{"formula": "chalcopyrite SnCdAs2(110) slab", "case": "6.5 Å film", "xc": "SevenNet-l3i5 (machine-learned potential)", "surface energy per unit area [J m-2]": 0.41}
{"formula": "Na2PS3(110) slab", "sg": "C2/m", "case": "5.6 Å film", "xc": "LAK", "remark": "doubtful: it includes the strain energy of another functional's geometry", "surface energy per unit area [J m-2]": 0.24}
{"formula": "NiCoGeSi(100) slab", "sg": "P2_1", "case": "4.6 Å film", "xc": "DFT (LDA)", "remark": "doubtful: it includes the strain energy of another functional's geometry", "surface energy per unit area [J m-2]": 1.52}
{"formula": "GaAl", "sg": "R-3m", "case": "(10-10) surface, 6.7 Å film", "xc": "PET-MAD-S 1.6 (machine-learned potential)", "surface energy per unit area [J m-2]": 0.73}